Q: What does DFT (r2SCAN) give for Ba2LaTaO6 (P4/mmm)?
A: The atomic volume is 16.7 Å3/atom.

Task: estimate the PBE+U result for CsRbCrF₆ (Cmcm).
Answer: atomic volume 18.5 Å3/atom

Task: estimate the MACE-MPA-0 (machine-learned potential) result for Mg₃Zn₂S₅ (C2/m).
Answer: atomic volume 17.2 Å3/atom

Task: estimate the PET-OMAD-S (machine-learned potential) result for Ta₂Nb₄AsP₅ (Imm2).
Answer: atomic volume 15.8 Å3/atom

Task: estimate the PET-MAD-S 1.6 (machine-learned potential) result for HfTi₈ (Amm2) (+1% (001) biaxial strain).
Answer: atomic volume 17.9 Å3/atom

Q: What does r2SCAN+rVV10 give for WPtS₄ (P2/m)?
A: The atomic volume is 19.1 Å3/atom.

Task: estimate the DFT (PBE) result for In4PAs2Sb (Cm).
Answer: atomic volume 30.4 Å3/atom

Q: What does DFT (PBE) give for MnCo₂Pd (P4mm)?
A: The atomic volume is 12.9 Å3/atom.

Task: estimate the DFT (PBEsol) result for InGa₂N₃ (Cm) (-3% (001) biaxial strain).
Answer: atomic volume 12.1 Å3/atom

Q: What does DFT (r2SCAN) give for ZrNbCN (P4/mmm)?
A: The atomic volume is 11.8 Å3/atom.

Q: What does SCAN give for KYSn₂O₆ (Amm2) (initial space group Amm2)?
A: The atomic volume is 13.2 Å3/atom.

Q: What does DFT (PBE) give for Ni6SbSe2 (I4mm)?
A: The atomic volume is 14.3 Å3/atom.